Computed values

1. cerium-doped tetragonal-phase ZrO<sub>2</sub> (P42/nmc), doping level 12.5% of cation sites, epitaxially strained to the (001) plane of the polar phase at 0% biaxial strain, in its own lowest-energy orientation, single Zr<sub>28</sub>Ce<sub>4</sub>O<sub>64</sub> SQS: r2SCAN+rVV10 (remark: this method missed its lab check) mean static k value at fixed strain 50.8, strain-clamped static relative permittivity normal to the film, fourfold axis perpendicular to the film normal 65.3, lowest principal static dielectric constant at constant strain 20.2, intermediate principal clamped static permittivity ε^S 64.8, largest principal static ε<sub>r</sub> at constant strain 67.5
2. perovskite polymorph of NaTaO<sub>3</sub>, film orientation: (001), biaxial strain: +1%, space group: P21/m, axes: pseudocubic with a ≤ b, single domain, fixed strain, 0 K: r2SCAN+rVV10 with PBEsol's Born charges and ε∞ (remark: this method missed its lab check; a very soft mode makes the permittivity uncertain normal to the film; the soft mode is very sensitive to the pseudopotentials) Tr(ε<sub>static</sub>)/3 510, static out-of-plane permittivity 116, ε<sub>s</sub> along a 223, static dielectric constant along b 1180, static dielectric tensor component ε<sub>cc</sub> 118
3. monoclinic (P21/c) Hf0.5Zr0.5O2 with Sb on 18.8% of the cation sites and compensating vacancies on 4.69% of the O sites, stress-free, one quasi-random Hf13Zr13Sb6O61 cell: HSE06 mean static k value at fixed strain 21.6, lowest principal static dielectric constant at constant strain 18.4, intermediate principal clamped static permittivity ε^S 21.5, largest principal static ε<sub>r</sub> at constant strain 25.1
4. lanthanum-doped ZrO<sub>2</sub>, monoclinic P21/c polymorph, 6.25% cation-site substitution, 1.56% of O sites vacant as compensation, epitaxially strained to the (111) plane of the polar phase at +2% biaxial strain, in its own lowest-energy orientation, single Zr<sub>30</sub>La<sub>2</sub>O<sub>63</sub> SQS: r2SCAN+rVV10 (remark: not checked against measurements) mean static k value at fixed strain 22.1, static ε<sub>zz</sub> at fixed strain, z along the film normal, the long axis at about 55° and the twofold axis at about 55° to z, and z within the obtuse angle 22.6, mean electronic dielectric constant 4.99, lowest principal static dielectric constant at constant strain 19.2, intermediate principal clamped static permittivity ε^S 22.8, largest principal static ε<sub>r</sub> at constant strain 24.2
5. rutile TiO2 with 2 Al for Ti and 1 O vacancy in 8 formula units, lowest arrangement found, (101) film strained 50% of the way to the lattice of RuO2, space group P1, the ideal rutile cell's axes, single domain at 0 K and fixed strain: PBEsol (remark: the same calculation in r2SCAN+rVV10 missed its lab check; undoped rutile TiO2 comes out much too soft) Tr(ε<sub>static</sub>)/3 45.4, static out-of-plane permittivity 67.0, ε<sub>s</sub> along a 30.1, static dielectric constant along b 29.3, static dielectric tensor component ε<sub>cc</sub> 76.8
6. gallium-doped Hf<sub>0.5</sub>Zr<sub>0.5</sub>O<sub>2</sub>, monoclinic P21/c polymorph, 6.25% cation-site substitution, 1.56% of O sites vacant as compensation, epitaxially strained to the (001) plane of the polar phase at +2% biaxial strain, in its own lowest-energy orientation, single Hf<sub>15</sub>Zr<sub>15</sub>Ga<sub>2</sub>O<sub>63</sub> SQS: r²SCAN (remark: not checked against measurements) mean static k value at fixed strain 18.7, out-of-plane static dielectric constant at constant strain, long and twofold axes lying in the film plane 20.9, mean electronic dielectric constant 4.62, lowest principal static dielectric constant at constant strain 16.0, intermediate principal clamped static permittivity ε^S 19.1, largest principal static ε<sub>r</sub> at constant strain 21.2
7. tetragonal (P42/nmc) HfO2 with Tb on 12.5% of the cation sites and compensating vacancies on 3.12% of the O sites, stress-free, one quasi-random Hf28Tb4O62 cell: HSE06 (remark: the same calculation in r2SCAN+rVV10 missed its lab check; the tetragonal cell is distorted, and is tetragonal only on average; the cell is held, and may deform if free) mean static k value at fixed strain 37.6, lowest principal static dielectric constant at constant strain 28.2, intermediate principal clamped static permittivity ε^S 31.4, largest principal static ε<sub>r</sub> at constant strain 53.3
8. P21/c HfO<sub>2</sub> with 6.25% of the cations replaced by Si, epitaxially strained to the (111) plane of the polar phase at -1% biaxial strain, in its own lowest-energy orientation, single Hf<sub>30</sub>Si<sub>2</sub>O<sub>64</sub> SQS: PBEsol (remark: not checked against measurements; the monoclinic phase is strongly distorted) mean static k value at fixed strain 22.5, low-frequency clamped dielectric constant normal to the film, long axis at about 55° and twofold axis at about 55° to the normal, normal within its acute angle 20.3, mean electronic dielectric constant 4.87, lowest principal static dielectric constant at constant strain 15.9, intermediate principal clamped static permittivity ε^S 22.0, largest principal static ε<sub>r</sub> at constant strain 29.5
9. tetragonal (P42/nmc) Hf0.5Zr0.5O2 with Ce on 3.12% of the cation sites, stress-free, one quasi-random Zr16Hf15CeO64 cell: r2SCAN+rVV10 (remark: this method missed its lab check; functionals disagree widely) mean static k value at fixed strain 59.2, lowest principal static dielectric constant at constant strain 18.3, intermediate principal clamped static permittivity ε^S 77.0, largest principal static ε<sub>r</sub> at constant strain 82.2
10. TiO<sub>2</sub> in the rutile structure with Hf occupying 4 of the Ti sites in 8 formula units, fixed-strain, single-domain calculation at 0 K on one stress-free quasirandom Cm structure, a ≤ b in the ideal rutile basis: PBEsol (remark: the same calculation in r2SCAN+rVV10 missed its lab check; the cell is polar, so this may be a frozen ferroelectric's response; undoped rutile TiO2 comes out much too soft) Tr(ε<sub>static</sub>)/3 79.3, ε<sub>s</sub> along a 58.3, static dielectric constant along b 58.3, static dielectric tensor component ε<sub>cc</sub> 121
11. layered Ruddlesden-Popper perovskite Sr<sub>3</sub>Zr<sub>2</sub>O<sub>7</sub>, (001) film at +2% biaxial strain, space group Cmc21, the ideal Ruddlesden-Popper cell's axes a ≤ b, single domain at 0 K and fixed strain: PBEsol (remark: not checked against measurements; the cell is polar, so this may be a frozen ferroelectric's response) Tr(ε<sub>static</sub>)/3 35.1, static out-of-plane permittivity 18.0, ε<sub>s</sub> along a 43.6, static dielectric constant along b 43.6, static dielectric tensor component ε<sub>cc</sub> 18.0
12. magnesium-doped Hf<sub>0.5</sub>Zr<sub>0.5</sub>O<sub>2</sub>, monoclinic P21/c polymorph, 6.25% cation-site substitution, 3.12% of O sites vacant as compensation, unstressed, disorder represented by a single Hf<sub>15</sub>Zr<sub>15</sub>Mg<sub>2</sub>O<sub>62</sub> quasirandom cell: PBEsol mean static k value at fixed strain 18.5, lowest principal static dielectric constant at constant strain 16.0, intermediate principal clamped static permittivity ε^S 19.3, largest principal static ε<sub>r</sub> at constant strain 20.3
13. rutile-based superlattice of TiO<sub>2</sub> and SiO<sub>2</sub> layered parallel to the (101) plane, 1 and 1 cation planes in turn, stress-free, space group P21, the ideal rutile cell's axes, single domain at 0 K and fixed strain: r2SCAN+rVV10 with PBEsol's Born charges and ε∞ (remark: this method missed its lab check; the cell is polar, so this may be a frozen ferroelectric's response; undoped rutile TiO2 comes out much too soft) Tr(ε<sub>static</sub>)/3 76.2, total (electronic + ionic) out-of-plane dielectric constant 44.6, ε<sub>s</sub> along a 90.5, static dielectric constant along b 106, static dielectric tensor component ε<sub>cc</sub> 32.2
14. polar orthorhombic (space group No. 29) ZrO<sub>2</sub> co-substituted with Gd (6.25% of cation sites) and Ti (3.12% of cation sites) plus compensating O-site vacancies (1.56% of O sites), unstressed, disorder represented by a single Zr<sub>29</sub>Gd<sub>2</sub>TiO<sub>63</sub> quasirandom cell: r2SCAN+rVV10 mean static k value at fixed strain 27.5, static dielectric tensor component ε<sub>11</sub> at fixed strain, with 1 along the long axis a 21.9, constant-strain static dielectric constant, b-axis component 27.6, clamped static relative permittivity along the polar axis c 32.8
15. t-phase ZrO<sub>2</sub> (P42/nmc) with 3.12% Ca (cation-site basis) and 1.56% compensating O vacancies (O-site basis), unstressed, disorder represented by a single Zr<sub>31</sub>CaO<sub>63</sub> quasirandom cell: PBEsol (remark: the same calculation in r2SCAN+rVV10 missed its lab check) mean static k value at fixed strain 48.7, lowest principal static dielectric constant at constant strain 21.2, intermediate principal clamped static permittivity ε^S 60.4, largest principal static ε<sub>r</sub> at constant strain 64.6
16. P21/c HfO<sub>2</sub> with 6.25% of the cations replaced by Ca and 6.25% by Mo, unstressed, disorder represented by a single Hf<sub>28</sub>Ca<sub>2</sub>Mo<sub>2</sub>O<sub>64</sub> quasirandom cell: HSE06 mean static k value at fixed strain 19.4, lowest principal static dielectric constant at constant strain 15.5, intermediate principal clamped static permittivity ε^S 20.3, largest principal static ε<sub>r</sub> at constant strain 22.3
17. P21/c ZrO<sub>2</sub> with 6.25% of the cations replaced by Ca and 6.25% by W, unstressed, disorder represented by a single Zr<sub>28</sub>Ca<sub>2</sub>W<sub>2</sub>O<sub>64</sub> quasirandom cell: r²SCAN mean static k value at fixed strain 21.5, lowest principal static dielectric constant at constant strain 17.4, intermediate principal clamped static permittivity ε^S 22.9, largest principal static ε<sub>r</sub> at constant strain 24.2
18. Zn-doped anatase TiO<sub>2</sub> (1 Zn substituting for Ti and 1 interstitial Zn per 8 formula units), stress-free P1 cell, most stable atomic arrangement found, axes from the ideal anatase lattice (a ≤ b), evaluated for a single domain at 0 K with strain clamped: PBEsol (remark: the same calculation in r2SCAN+rVV10 missed its lab check; the cell is polar, so this may be a frozen ferroelectric's response) Tr(ε<sub>static</sub>)/3 45.4, ε<sub>s</sub> along a 49.3, static dielectric constant along b 52.0, static dielectric tensor component ε<sub>cc</sub> 35.0
19. tetragonal P42/nmc HfO<sub>2</sub> with Si and Sn substituting 3.12% and 3.12% of the cations, respectively, unstressed, disorder represented by a single Hf<sub>30</sub>SiSnO<sub>64</sub> quasirandom cell: r²SCAN (remark: the same calculation in r2SCAN+rVV10 missed its lab check; the tetragonal cell is distorted, and is tetragonal only on average) mean static k value at fixed strain 31.4, lowest principal static dielectric constant at constant strain 18.1, intermediate principal clamped static permittivity ε^S 34.2, largest principal static ε<sub>r</sub> at constant strain 41.8
20. P21/c HfO<sub>2</sub> with 6.25% of the cations replaced by Gd and 6.25% by Ta, unstressed, disorder represented by a single Hf<sub>28</sub>Gd<sub>2</sub>Ta<sub>2</sub>O<sub>64</sub> quasirandom cell: LDA mean static k value at fixed strain 18.1, lowest principal static dielectric constant at constant strain 14.6, intermediate principal clamped static permittivity ε^S 18.9, largest principal static ε<sub>r</sub> at constant strain 20.8
21. t-phase Hf<sub>0.25</sub>Zr<sub>0.75</sub>O<sub>2</sub> (P42/nmc) with 6.25% Ba (cation-site basis) and 3.12% compensating O vacancies (O-site basis), unstressed, disorder represented by a single Zr<sub>23</sub>Hf<sub>7</sub>Ba<sub>2</sub>O<sub>62</sub> quasirandom cell: HSE06 (remark: the same calculation in r2SCAN+rVV10 missed its lab check; the tetragonal cell is distorted, and is tetragonal only on average; linear only in small fields) mean static k value at fixed strain 37.9, lowest principal static dielectric constant at constant strain 29.8, intermediate principal clamped static permittivity ε^S 36.5, largest principal static ε<sub>r</sub> at constant strain 47.4
22. gadolinium-doped Hf<sub>0.5</sub>Zr<sub>0.5</sub>O<sub>2</sub>, monoclinic P21/c polymorph, 12.5% cation-site substitution, 3.12% of O sites vacant as compensation, epitaxially strained to the (111) plane of the polar phase at +2% biaxial strain, in its own lowest-energy orientation, single Hf<sub>14</sub>Zr<sub>14</sub>Gd<sub>4</sub>O<sub>62</sub> SQS: r²SCAN (remark: not checked against measurements) mean static k value at fixed strain 19.8, static ε<sub>zz</sub> at fixed strain, z along the film normal, the long axis at about 55° and the twofold axis at about 55° to z, and z within the obtuse angle 20.2, mean electronic dielectric constant 4.70, lowest principal static dielectric constant at constant strain 17.1, intermediate principal clamped static permittivity ε^S 20.5, largest principal static ε<sub>r</sub> at constant strain 21.9
23. Zr-doped o-HfO<sub>2</sub> (Pca2₁) at 25% of the cation sites, with the dopants layered in successive adjacent cation planes perpendicular to b, fully relaxed Hf<sub>24</sub>Zr<sub>8</sub>O<sub>64</sub> supercell: LDA mean static k value at fixed strain 21.9, static dielectric tensor component ε<sub>11</sub> at fixed strain, with 1 along the long axis a 19.5, constant-strain static dielectric constant, b-axis component 24.3, clamped static relative permittivity along the polar axis c 22.0
24. polar orthorhombic (Pca21) ZrO2 with Lu on 6.25% of the cation sites and compensating vacancies on 1.56% of the O sites, (111) film at 0% biaxial strain, one quasi-random Zr30Lu2O63 cell: r2SCAN+rVV10 (remark: not checked against measurements) mean static k value at fixed strain 24.9, low-frequency dielectric constant along the growth direction at constant strain 24.6, mean electronic dielectric constant 4.98, static dielectric tensor component ε<sub>11</sub> at fixed strain, with 1 along the long axis a 21.0, constant-strain static dielectric constant, b-axis component 26.1, clamped static relative permittivity along the polar axis c 27.5